{"compound": "MgZnB2O5", "space_group": "P-1", "method": "HSE", "calculated E_g [eV]": 6.2}
{"compound": "La2GeH2", "space_group": "I4/mmm", "method": "r²SCAN", "calculated E_g [eV]": 0.0}
{"compound": "Ca11(CN2)2N6", "space_group": "P4_2/mnm", "method": "r²SCAN", "calculated E_g [eV]": 1.1}
{"compound": "As2OS2", "space_group": "P4/nmm", "method": "HSE", "calculated E_g [eV]": 0.2}
{"compound": "K3Ca2F7", "space_group": "I4/mmm", "method": "r2SCAN+rVV10", "calculated E_g [eV]": 6.8}
{"compound": "PtSi15C16", "space_group": "Cm", "method": "HSE", "calculated E_g [eV]": 0.9}
{"compound": "Ca3SbBO3", "space_group": "P63/mmc", "method": "HSE", "calculated E_g [eV]": 2.9}
{"compound": "Bi11GaF36", "space_group": "C2", "method": "r2SCAN0", "calculated E_g [eV]": 7.5}